DFT results

Calculations on Fe on La's site in hexagonal La2O3 (space group P-3m1) (charge +2, spin 7/2, about Cs symmetry, nucleus: La with 8 O at 2.35 to 2.85 Å, 4.2 Å from the atom with the most spin) with DD-PBE0 on HSE06 geometries (remark: hardly checked against measurements for such a metal; the isotropic part lacks core polarization) yield a ¹³⁹La Fermi contact hyperfine coupling of -3.35 MHz and a b(¹³⁹La) (A∥ = a_iso + 2b) of -0.11 MHz.